DFT results

* RbNaTeO$_3$(011) surface (space group P2$_1$/c, #14), against: Si: r²SCAN+rVV10 semilocal IP 5.01 eV, semilocal EA 1.00 eV
* KMgAs (space group P4/nmm), (100) surface: r²SCAN+rVV10 (remark: about 0.4 eV less on a face of like energy) semilocal IP 3.80 eV, semilocal EA 1.73 eV
* Ca$_4$GeSiO$_8$(100) surface (space group P2$_1$/m, #11): r²SCAN+rVV10 semilocal IP 4.66 eV, semilocal EA 0.32 eV
* ScAl$_3$O$_6$(100) surface (space group Pna2$_1$, #33): r²SCAN semilocal IP 7.74 eV, semilocal EA 2.13 eV
* CdClF(0001) surface (space group R-3m, #166): r²SCAN+rVV10 semilocal IP 8.47 eV, semilocal EA 4.78 eV
* CsBaSb(001) surface (space group P4/nmm, #129): r²SCAN+rVV10 semilocal IP 2.35 eV, semilocal EA 0.96 eV
* Zn$_2$SiO$_4$-II(110) surface, atoms: as cut, against: CdTe: r²SCAN+rVV10 semilocal IP 8.55 eV, semilocal EA 5.17 eV, conduction-band discontinuity ΔE$_C$ with respect to CdTe (no hybrid-functional correction) -0.84 eV, semilocal valence band offset (hole barrier) from CdTe 3.04 eV, lower of the electron and hole injection barriers from CdTe in non-hybrid DFT -0.84 eV
* HgIn$_2$SiSe$_4$S$_2$(001) surface (space group P-4, #81): r²SCAN+rVV10 semilocal IP 6.37 eV, semilocal EA 5.30 eV
* KLuO$_2$(10-14) surface (space group R-3m, #166): r²SCAN+rVV10 semilocal IP 4.07 eV, semilocal EA -0.11 eV
* Rb$_4$NaLi$_3$O$_4$(010) surface (space group Cm, #8): r²SCAN+rVV10 semilocal IP 1.52 eV, semilocal EA -1.24 eV
* CaHg$_2$Cd$_2$O$_4$(OH)Cl(0001) surface (space group R-3m, #166): r²SCAN+rVV10 semilocal IP 8.06 eV, semilocal EA 6.40 eV
* PbF$_3$(2-1-16) surface (space group R-3, #148), atoms: as cut: r²SCAN+rVV10 semilocal IP 9.43 eV, semilocal EA 6.47 eV
* Al$_2$UO$_6$(11-22) surface (space group P-31m, #162): r²SCAN semilocal IP 7.67 eV, semilocal EA 6.02 eV
* CrNb4V2SiO20 (space group P2), (010) surface: r²SCAN+rVV10 semilocal IP 8.86 eV, semilocal EA 7.23 eV
* InAlSe$_3$(11-20) surface (space group P6$_1$, #169), against: water: r²SCAN+rVV10 (remark: about 0.4 eV less on a face of like energy) semilocal IP 6.21 eV, semilocal EA 4.05 eV
* Bi$_5$HfO$_7$(NO$_3$)$_4$F(001) surface (space group P1, #1): r²SCAN+rVV10 (remark: from the mean of two unlike faces) semilocal IP 8.28 eV, semilocal EA 5.60 eV
* SnP$_2$S$_6$(0001) surface (space group R3, #146): r²SCAN+rVV10 semilocal IP 6.45 eV, semilocal EA 4.75 eV
* Ba$_2$MgB$_6$O$_{12}$(01-15) surface (space group R-3, #148): r²SCAN semilocal IP 6.83 eV, semilocal EA 0.73 eV
* Bi2Mn(TeO6)(SeO4)2 (space group P-31c), (0001) surface: r²SCAN+rVV10 semilocal IP 9.55 eV, semilocal EA 7.41 eV
* Ti$_6$WO$_{15}$(001) surface (space group P2$_1$/m, #11): r²SCAN+rVV10 semilocal IP 9.09 eV, semilocal EA 7.32 eV
* Rb$_2$SeS$_4$(001) surface (space group C2, #5): r²SCAN+rVV10 semilocal IP 5.11 eV, semilocal EA 3.49 eV
* Sr2ScTaSi2O10 (space group P-1), (110) surface, against: GaN: r²SCAN semilocal IP 6.86 eV, semilocal EA 2.48 eV
* SrSnF6 (space group R-3), (11-20) surface, against: CdTe: r²SCAN+rVV10 semilocal IP 10.25 eV, semilocal EA 4.40 eV
* KLi2AgP2O7 (space group C2221), (001) surface: r²SCAN+rVV10 (remark: a learned potential puts a cut that couldn't be used 0.06 J/m² lower) semilocal IP 5.72 eV, semilocal EA 2.04 eV
* calcium ferrite-type CaAl$_2$O$_4$(101) surface (space group Pnma, #62), against: GaN: r²SCAN (remark: about 3.9 eV less on a face of like energy) semilocal IP 7.77 eV, semilocal EA 2.30 eV
* Ba$_2$Sr$_2$O(O$_2$)$_3$(001) surface (space group P4/mmm, #123): r²SCAN (remark: the crystal distorts in a learned potential) semilocal IP 4.54 eV, semilocal EA 2.15 eV
* Mg2FeRu3Os2Si8 (space group P-1), (010) surface: r²SCAN+rVV10 (remark: about 0.6 eV less on a face of like energy) semilocal IP 4.36 eV, semilocal EA 4.05 eV
* InF3 (space group R-3c), (01-15) surface: r²SCAN+rVV10 (remark: about 1.0 eV less on a face of like energy) semilocal IP 11.28 eV, semilocal EA 6.15 eV
* Rb$_7$InTe$_4$(0001) surface (space group R-3m, #166): r²SCAN+rVV10 (remark: about 0.4 eV more on a face of like energy) semilocal IP 2.50 eV, semilocal EA 0.75 eV
* AlGeSbO$_6$(110) surface (space group P4$_2$nm, #102): r²SCAN+rVV10 semilocal IP 8.31 eV, semilocal EA 5.49 eV
* LaNb$_3$O$_9$(10-10) surface (space group P6$_3$/m, #176): r²SCAN semilocal IP 8.01 eV, semilocal EA 4.14 eV
* Tm4MgC2S2Br2 (space group P-3m1), (0001) surface, against: TiO2: r²SCAN+rVV10 (remark: 4f levels left out) semilocal IP 5.76 eV, semilocal EA 4.81 eV